Computed values

Task: estimate the LDA result for TiSnS$_{4}$ [No. 82] (-1.5% uniaxial strain along [001]).
Answer: calculated band gap 0.78 eV

Task: estimate the RPBE result for PbAl2SnO6 [R32] (remark: doubtful: it includes the strain energy of another functional's geometry).
Answer: formation energy -1.72 eV/atom

Q: What does PBE give for InB5N6 [P3m1]?
A: The density is 4.684 g/cm³, the mean distance to the nearest neighbour is 1.633 Å, the lattice constant a is 2.603 Å, the lattice constant c is 15.28 Å and the mean distance from the In site to its 4 nearest neighbours is 2.526 Å.

Task: estimate the HSEsol result for zinc-blende SiGe [F-43m] (+3.6% biaxial strain in the (110) plane).
Answer: calculated smallest direct gap 1.469 eV

Task: estimate the LDA result for KFeSe2 [C2/c] (-1.5% biaxial strain in the (001) plane).
Answer: hole mass (harmonic mean over directions) 0.908 m_e and largest spin moment on one atom 2.922 μB
Experimentally, unstrained KFeSe2 (C2/c) has an ordered moment of 3 μB (for Fe, moment perpendicular to chain).

Task: estimate the PBEsol result for Mg$_{2}$GeO$_{2}$S$_{2}$ [No. 8] (+1.2% biaxial strain in the (001) plane).
Answer: hole mass (harmonic mean over directions) 0.634 m_e, energy relative to the unstrained cell 1.762 meV/atom and mean in-plane stress, positive in tension 1.686 GPa

Task: estimate the WC result for CsPbBr$_{3}$ [No. 140] (remark: doubtful: it includes the strain energy of another functional's geometry).
Answer: energy relative to the Pm-3m structure -11.69 meV/atom

Q: What does r²SCAN give for tetragonal Cu$_{2}$CdGeSe$_{4}$ (+1.5% biaxial strain in the (110) plane)?
A: The strain normal to the (110) plane is -1.208 %.

Task: estimate the LDA result for Ga2PAs [Pm] (Pm order with 44% unlike pairs).
Answer: formation energy -0.36 eV/atom

Q: What does SCAN give for Ga$_{2}$NAs [No. 156]?
A: The formation energy is -0.11 eV/atom.

Q: What does PBE+D3(BJ) give for PdSO [No. 160] (remark: doubtful)?
A: The static dielectric constant is 18.5.

Task: estimate the PET-OMAD-S (machine-learned potential) result for NbRu$_{2}$Al [No. 123] (+2.25% shear strain between [110] and [001]).
Answer: lowest optical phonon at the zone centre (negative if imaginary) 161.7 cm⁻¹

Task: estimate the PBE result for Au$_{4}$PdIn$_{2}$Sn [No. 25].
Answer: formation energy -0.11 eV/atom

Q: What does PBE give for BaPbSn$_{2}$O$_{6}$ [No. 123] (+1% uniaxial strain along [100])?
A: The calculated band gap is 1.12 eV.

Q: What does PBEsol give for Al$_{7}$P$_{4}$As$_{3}$ [No. 8]?
A: The formation energy is -0.51 eV/atom.

Q: What does PBE give for Al2PAs [P3m1] (on the lattice of Ga2PAs)?
A: The static dielectric constant is 11.0.